DFT results

TlFeCrF6 [Cc]
functional: r²SCAN+U
magnitude of ms(Fe) with SOC: 3.49 μ_B
magnitude of ms(Cr) with SOC: 2.41 μ_B
total spin magnetization with SOC: 7.00 μB per formula unit